Task: estimate the LDA on PBEsol geometries result for site-exchange disorder in RuAl (#221) (long-range order parameter 0.75, where 1 is ordered and 0 random) (remark: run without spin, though such a defect may be magnetic).
Answer: density of states at the Fermi level 0.61 states/(eV atom) and energy above the perfect crystal 0.132 eV/atom

Q: What does r2SCAN + Boltzmann transport with a constant mean free path give for CaPdCd (Pnma) (r2SCAN structure, axes b < a < c) (remark: not checked against measurements)?
A: The transverse orbital magnetoresistance Δρ/ρ (averaged over three axes, with field times mean free path at 100 T nm) is 3.3 %, the transverse orbital magnetoresistance Δρ/ρ (averaged over three axes, with field times mean free path at 1000 T nm) is 62 %, the longitudinal orbital magnetoresistance Δρ/ρ (averaged over three axes, with field times mean free path at 100 T nm) is 1.7 % and the longitudinal orbital magnetoresistance Δρ/ρ (averaged over three axes, with field times mean free path at 1000 T nm) is 25 %.

Task: estimate the DFT (r2SCAN) result for heavily doped Ge (Fd-3m) with Bi substituting for 1.85% of the host atoms (8.1×10²⁰ cm⁻³) (periodic array of neutral dopants, at the undoped r2SCAN lattice, conduction band edge taken at L) (remark: not checked against measurements).
Answer: change from spin-orbit coupling in the Fermi level's depth in the band (undoped host with as many electrons in rigid bands) 0.000 eV

Task: estimate the r2SCAN+rVV10 result for the reaction Ru(chd)(CO)3 → Ru(chd)(CO)2* + CO* (Ru(chd)(CO)3 = tricarbonyl(1,3-cyclohexadiene)ruthenium) at a full inhibitor layer of acetic acid (bound by AcOH → C2H3O2* + ½ H2; 5.6 per nm²) on bare TiN(100) (1.78 nm² cell) (remark: not checked against measurements; from a constrained structure, not a true saddle; its electronic state is in doubt).
Answer: activation barrier (from the adsorbed state) 3.59 eV

Q: What does rev-vdW-DF2 give for the band of the O-H stretch of hydrogen-bonded OH bonded to Si (the highest in wavenumber of 3 such; one mode per cell) at the reacting site before the step O-H* + SiMe3Cl → O-SiMe3* + HCl on a-SiO2 with 4.1 surface OH sites per nm² (1.5 nm² cell) (remark: one small patch, and a learned potential made the glass)?
A: The mean length of the stretching bonds is 0.980 Å.

Task: estimate the a collision-limit estimate on r2SCAN-D4//PBE0-D3(BJ) result for the gas-phase reaction Sn(NH2)2(NMe2)2 → Sn(NH2)2(NMe2) + NMe2 (remark: not checked against measurements).
Answer: log10 of an upper bound on the high-pressure rate constant in s⁻¹ (200 °C) -1.2, log10 of an upper bound on the high-pressure rate constant in s⁻¹ (300 °C) 2.5 and log10 of an upper bound on the high-pressure rate constant in s⁻¹ (400 °C) 5.1

Task: estimate the r2SCAN + transition-state theory with r2SCAN vibrations result for a vacant Sc site (VSc) in ScSi (#63) (remark: this method missed its lab check on diffusion in compounds).
Answer: log10 of the defect's own diffusion coefficient in cm²/s at 300 °C (along a) -21.0

Q: What does B3LYP-D4/C-PCM give for the third intermediate in the aqueous cleavage of the Si-N bond of SiF-NH at a corner of the cage Si4(NH)6, whose other corners bear H (a cluster model of silicon nitride) by water (helped by H3PO4) (3 further explicit waters, etchant at 1 mol/L, associative path; at this point: adduct)?
A: The Si-N distance (bond to the leaving group) is 1.858 Å, the Si-O distance (new bond) is 1.673 Å and the angle between the new bond and the bond to the leaving group is 116 degrees.

Task: estimate the r2SCAN+rVV10 result for an O atom (bonded to H and C, and to Hf of the surface; donating an H bond to O) of intact adsorbed acetylacetone (enol) on clean m-HfO2(001) (coverage 0.95 per nm²) (remark: the surface is metastable, as it has a lower form; at best metastable, as a reacted form is lower; a bond of the surface opens).
Answer: bond length O-H 0.98 Å, bond length O-C 1.47 Å, bond length O-Hf (to the surface) 2.31 Å, hydrogen-bond length from H to its acceptor (donated to O) 1.73 Å and height above the adsorbate-free surface's top heavy atom 0.9 Å

Q: What does detailed balance with unit sticking on rev-vdW-DF2 give for AlH(CH3)2 adsorbed on Al-terminated Al3Ti(110) (remark: this method missed its lab check on binding energies; some starts fell apart, so it may be short-lived)?
A: The log10 of the desorption rate constant in s⁻¹ (200 °C) is 2.8, the log10 of the desorption rate constant in s⁻¹ (300 °C) is 5.4 and the log10 of the desorption rate constant in s⁻¹ (400 °C) is 7.2.

Task: estimate the DFT (r2SCAN) result for W on In's site with added H near the interface of amorphous Al2O3 on bixbyite In2O3(001) (6.6 Å into the bixbyite In2O3 from interface 1) (remark: one site in one model; the passivant doesn't stay bonded at the defect; an unsure charge correction; not checked against measurements).
Answer: binding energy (positive if bound) relative to a free H atom (Fermi level at the VBM of bixbyite In2O3) 4.03 eV, binding energy (positive if bound) relative to a free H atom (Fermi level at mid-gap of bixbyite In2O3) 3.20 eV and binding energy (positive if bound) relative to a free H atom (Fermi level at the CBM of bixbyite In2O3) 2.37 eV

Q: What does RPBE//rev-vdW-DF2 give for the reaction Sc(Me-amd)Cp2(g) + 4 Al(CH3)3(g) → Al3Sc(s) + AlCp(g) + CpH(g) + CH3NCCH2(g) + 6 C2H4(g) + HCN(g) + 7 H2(g) (Me-amd: N,N'-dimethylacetamidinate) (remark: this method missed its lab check, putting depositions too far uphill)?
A: The electronic reaction energy is 11.59 eV, the reaction free energy with each gas at 1 bar (200 °C) is 3.60 eV, the reaction free energy with each gas at 1 bar (300 °C) is 2.23 eV and the reaction free energy with each gas at 1 bar (400 °C) is 0.87 eV.

Q: What does DFT (r2SCAN) give for an H atom (of a hydroxyl; nearest O at 0.975 and 1.88 Å; its O has Zn at 2.12 Å (which has 4 O), In at 2.22 Å (6 O), In at 2.38 Å (4 O)) at interstitial H (charge -1; as a hydroxyl; nearest metals Zn at 2.7 Å, Ga at 2.7 Å, Zn at 2.7 Å, In at 2.8 Å and In at 3.0 Å) in amorphous 4:2:3 indium-gallium-zinc oxide (remark: such values missed their lab check, which had only other elements; a learned potential made the glass; metals trap two of the electrons, and in HSE06 such forms are almost never as stable as charge +1; includes a lasting rearrangement of the glass)?
A: The quadrupole coupling C_Q of ²H is 0.261 MHz and the field-gradient asymmetry η is 0.04.

Q: What does LAK on r2SCAN geometries give for an O atom (bonded to 1 In, 1 Ga and 1 Zn; 3.54 Å from the defect) at interstitial H (charge -1; as H on metal; nearest metals Zn at 1.6 Å, In at 1.8 Å, Zn at 3.0 Å, Ga at 3.2 Å and In at 3.3 Å) in InGaZnO4 (amorphous, quench rate = 270 K/ps) (remark: such values missed their lab check; a learned potential made the glass; usually not the lowest form at this charge; includes a lasting rearrangement of the glass)?
A: The quadrupole coupling C_Q of ¹⁷O is 3.89 MHz.

Task: estimate the r2SCAN+rVV10 result for the band of the bend of OH bonded to two Al (mixed with the rock of CH3 bonded to Si; the 3rd highest in wavenumber of 3 such; 2 modes per cell) at the reacting site after the step O-H* + SiMe3Cl → O-SiMe3* + HCl on α-Al2O3(0001) (hydroxylated, bridging OH: 15.3 nm⁻²) (1.4 nm² cell) (remark: such values missed their lab check in r2SCAN+rVV10; the product may have lower forms).
Answer: harmonic wavenumber (intensity-weighted mean) 793 cm-1

Task: estimate the r2SCAN ΔSCF result for an Al atom occupying a Zr lattice site (AlZr) in ordered Hf0.5Zr0.5O2 (#7) (polar orthorhombic phase, Hf and Zr in alternate (001) planes, charge -1, atom: O with 1 Zr at 2.02 Å and 2 Hf at 2.02 to 2.12 Å, 2.8 Å from the defect) (remark: such values missed their lab check).
Answer: core-level O 1s binding-energy shift (relative to the same site in the perfect crystal) -0.67 eV, core-level O 1s binding-energy shift (relative to the mean over O's sites in the perfect crystal) -0.46 eV, initial-state part of the O 1s shift (relative to the same site in the perfect crystal) -0.74 eV and final-state (screening) part of the O 1s shift (relative to the same site in the perfect crystal) 0.07 eV